compound & system & theory & remark & mean O 1s ΔBE (initial state, same atoms, defective minus defect-free) [eV] \\
\hline
amorphous InGaZnO4 (cooled at 270 K/ps) & 12 O atoms (those within 4 Å of the defect) at interstitial H (charge -1; as H on metal; nearest metals In at 1.8 Å, Zn at 2.1 Å, In at 2.8 Å, Ga at 3.1 Å and Zn at 3.3 Å) & DFT-r2SCAN & not checked against measurements; a learned potential made the glass; usually not the lowest form at this charge; includes a lasting rearrangement of the glass; without the cell's charged background, about 0.2 eV higher per unit of positive charge & -0.03 \\